{"compound": "orthorhombic GaSI", "space_group": "Pca21, no. 29", "method": "r2SCAN+rVV10", "mean Bader basin volume (Ga) [Å³]": 13.2, "mean Bader basin volume (S) [Å³]": 28.5, "mean Bader basin volume (I) [Å³]": 49.2}
{"compound": "monoclinic Ag8Zn3Ga2", "space_group": "C2/m, no. 12", "method": "DFT (r2SCAN)", "mean Bader basin volume (Ag) [Å³]": 19.0, "mean Bader basin volume (Zn) [Å³]": 14.2, "mean Bader basin volume (Ga) [Å³]": 15.6}
{"compound": "tetragonal Ti5Zn2In", "space_group": "I4/mmm, no. 139", "method": "DFT (r2SCAN)", "mean Bader basin volume (Ti) [Å³]": 14.0, "mean Bader basin volume (Zn) [Å³]": 19.2, "mean Bader basin volume (In) [Å³]": 26.5}
{"compound": "orthorhombic ZnAlMoO4", "space_group": "Cmcm, no. 63", "method": "r2SCAN+U", "mean Bader basin volume (Zn) [Å³]": 10.4, "mean Bader basin volume (Al) [Å³]": 3.6, "mean Bader basin volume (Mo) [Å³]": 12.3, "mean Bader basin volume (O) [Å³]": 13.2}
{"compound": "tetragonal Hf2Pt3Au", "space_group": "P4mm, no. 99", "method": "DFT (r2SCAN)", "mean Bader basin volume (Hf) [Å³]": 12.0, "mean Bader basin volume (Pt) [Å³]": 20.2, "mean Bader basin volume (Au) [Å³]": 19.9}
{"compound": "monoclinic Sr2NpHfS6", "space_group": "P21/c, no. 14", "method": "DFT (r2SCAN)", "mean Bader basin volume (Sr) [Å³]": 19.1, "mean Bader basin volume (Np) [Å³]": 18.9, "mean Bader basin volume (Hf) [Å³]": 12.3, "mean Bader basin volume (S) [Å³]": 29.9}
{"compound": "triclinic C15H23AlSi", "space_group": "P-1, no. 2", "method": "r2SCAN+rVV10", "mean Bader basin volume (Al) [Å³]": 5.2, "mean Bader basin volume (Si) [Å³]": 4.5, "mean Bader basin volume (C) [Å³]": 12.1, "mean Bader basin volume (H) [Å³]": 7.4}
{"compound": "orthorhombic Sc6Ir5Ag", "space_group": "Immm, no. 71", "method": "DFT (r2SCAN)", "mean Bader basin volume (Sc) [Å³]": 9.8, "mean Bader basin volume (Ir) [Å³]": 25.0, "mean Bader basin volume (Ag) [Å³]": 20.6}
{"compound": "Na2YIrO6", "space_group": "P21/c", "method": "DFT (r2SCAN)", "mean Bader basin volume (Na) [Å³]": 8.3, "mean Bader basin volume (Y) [Å³]": 12.3, "mean Bader basin volume (Ir) [Å³]": 10.0, "mean Bader basin volume (O) [Å³]": 14.4}
{"compound": "Hf2SnP", "space_group": "R3m", "method": "DFT (r2SCAN)", "mean Bader basin volume (Hf) [Å³]": 15.6, "mean Bader basin volume (Sn) [Å³]": 29.1, "mean Bader basin volume (P) [Å³]": 21.5}
{"compound": "tetragonal CuAg12In3", "space_group": "P4/mmm, no. 123", "method": "DFT (r2SCAN)", "mean Bader basin volume (Cu) [Å³]": 13.6, "mean Bader basin volume (Ag) [Å³]": 17.9, "mean Bader basin volume (In) [Å³]": 18.3}
{"compound": "rhombohedral NiP2O7", "space_group": "R-3, no. 148", "method": "r2SCAN+U", "mean Bader basin volume (Ni) [Å³]": 6.5, "mean Bader basin volume (P) [Å³]": 2.8, "mean Bader basin volume (O) [Å³]": 14.0}
{"compound": "tetragonal Y2ScAl3", "space_group": "P4/mmm, no. 123", "method": "DFT (r2SCAN)", "mean Bader basin volume (Y) [Å³]": 17.7, "mean Bader basin volume (Sc) [Å³]": 12.9, "mean Bader basin volume (Al) [Å³]": 27.9}
{"compound": "monoclinic CsPbScTe3", "space_group": "P21/m, no. 11", "method": "r2SCAN+rVV10", "mean Bader basin volume (Cs) [Å³]": 40.3, "mean Bader basin volume (Pb) [Å³]": 30.5, "mean Bader basin volume (Sc) [Å³]": 12.1, "mean Bader basin volume (Te) [Å³]": 47.4}
{"compound": "tetragonal Sr4Sb2N", "space_group": "I4/mmm, no. 139", "method": "r2SCAN+rVV10", "mean Bader basin volume (Sr) [Å³]": 20.5, "mean Bader basin volume (Sb) [Å³]": 57.3, "mean Bader basin volume (N) [Å³]": 19.5}
{"compound": "hexagonal LuInO3", "space_group": "P63cm, no. 185", "method": "DFT (r2SCAN)", "mean Bader basin volume (Lu) [Å³]": 12.0, "mean Bader basin volume (In) [Å³]": 13.3, "mean Bader basin volume (O) [Å³]": 14.1}
{"compound": "triclinic C2H9N4NaO3S", "space_group": "P-1, no. 2", "method": "r2SCAN+rVV10", "mean Bader basin volume (Na) [Å³]": 8.6, "mean Bader basin volume (C) [Å³]": 8.2, "mean Bader basin volume (O) [Å³]": 20.2, "mean Bader basin volume (N) [Å³]": 11.7, "mean Bader basin volume (H) [Å³]": 3.5, "mean Bader basin volume (S) [Å³]": 29.3}
{"compound": "cubic AgPoF6", "space_group": "Fm-3m, no. 225", "method": "DFT (r2SCAN)", "mean Bader basin volume (Ag) [Å³]": 16.2, "mean Bader basin volume (Po) [Å³]": 14.3, "mean Bader basin volume (F) [Å³]": 17.1}
{"compound": "tetragonal FePaGe2O8", "space_group": "I-4m2, no. 119", "method": "r2SCAN+U", "mean Bader basin volume (Fe) [Å³]": 8.1, "mean Bader basin volume (Pa) [Å³]": 14.3, "mean Bader basin volume (Ge) [Å³]": 8.0, "mean Bader basin volume (O) [Å³]": 13.5}
{"compound": "hexagonal Ti6Ga2Al", "space_group": "P-62m, no. 189", "method": "DFT (r2SCAN)", "mean Bader basin volume (Ti) [Å³]": 13.6, "mean Bader basin volume (Ga) [Å³]": 23.1, "mean Bader basin volume (Al) [Å³]": 23.0}
{"compound": "trigonal PbV2Cl6", "space_group": "P-31m, no. 162", "method": "r2SCAN+U+rVV10", "mean Bader basin volume (Pb) [Å³]": 24.2, "mean Bader basin volume (V) [Å³]": 11.3, "mean Bader basin volume (Cl) [Å³]": 29.0}
{"compound": "cubic ZrFeIrGa", "space_group": "F-43m, no. 216", "method": "DFT (r2SCAN)", "mean Bader basin volume (Zr) [Å³]": 12.5, "mean Bader basin volume (Fe) [Å³]": 13.3, "mean Bader basin volume (Ir) [Å³]": 22.2, "mean Bader basin volume (Ga) [Å³]": 13.5}
{"compound": "tetragonal Zr5MnZn4", "space_group": "P4/mmm, no. 123", "method": "DFT (r2SCAN)", "mean Bader basin volume (Zr) [Å³]": 16.9, "mean Bader basin volume (Mn) [Å³]": 20.2, "mean Bader basin volume (Zn) [Å³]": 20.0}
{"compound": "orthorhombic SrAgIn3", "space_group": "Cmcm, no. 63", "method": "DFT (r2SCAN)", "mean Bader basin volume (Sr) [Å³]": 21.6, "mean Bader basin volume (Ag) [Å³]": 27.2, "mean Bader basin volume (In) [Å³]": 28.3}
{"compound": "orthorhombic Ga2GeV12S24", "space_group": "Imm2, no. 44", "method": "DFT (r2SCAN)", "mean Bader basin volume (Ga) [Å³]": 12.7, "mean Bader basin volume (Ge) [Å³]": 13.6, "mean Bader basin volume (V) [Å³]": 9.3, "mean Bader basin volume (S) [Å³]": 22.5}
{"compound": "Ti4FeIr", "space_group": "P4/mmm", "method": "DFT (r2SCAN)", "mean Bader basin volume (Ti) [Å³]": 11.9, "mean Bader basin volume (Fe) [Å³]": 17.9, "mean Bader basin volume (Ir) [Å³]": 22.2}
{"compound": "tetragonal Y2Cu4AuGa3", "space_group": "P-4m2, no. 115", "method": "DFT (r2SCAN)", "mean Bader basin volume (Y) [Å³]": 15.9, "mean Bader basin volume (Cu) [Å³]": 16.0, "mean Bader basin volume (Au) [Å³]": 23.4, "mean Bader basin volume (Ga) [Å³]": 17.5}
{"compound": "trigonal TlAgSeCl6", "space_group": "P312, no. 149", "method": "r2SCAN+rVV10", "mean Bader basin volume (Tl) [Å³]": 31.9, "mean Bader basin volume (Ag) [Å³]": 19.7, "mean Bader basin volume (Se) [Å³]": 13.7, "mean Bader basin volume (Cl) [Å³]": 30.9}
{"compound": "triclinic C34H32N2O4", "space_group": "P-1, no. 2", "method": "r2SCAN+rVV10", "mean Bader basin volume (C) [Å³]": 9.9, "mean Bader basin volume (H) [Å³]": 5.7, "mean Bader basin volume (O) [Å³]": 17.6, "mean Bader basin volume (N) [Å³]": 13.6}
{"compound": "trigonal Ba2NiCu3Si2", "space_group": "P3m1, no. 156", "method": "DFT (r2SCAN)", "mean Bader basin volume (Ba) [Å³]": 29.0, "mean Bader basin volume (Ni) [Å³]": 16.6, "mean Bader basin volume (Cu) [Å³]": 16.3, "mean Bader basin volume (Si) [Å³]": 21.5}
{"compound": "orthorhombic CaGa2", "space_group": "Imma, no. 74", "method": "DFT (r2SCAN)", "mean Bader basin volume (Ca) [Å³]": 14.5, "mean Bader basin volume (Ga) [Å³]": 24.2}
{"compound": "MnZrTe3", "space_group": "P21/m", "method": "r2SCAN+rVV10", "mean Bader basin volume (Mn) [Å³]": 13.9, "mean Bader basin volume (Zr) [Å³]": 15.4, "mean Bader basin volume (Te) [Å³]": 34.8}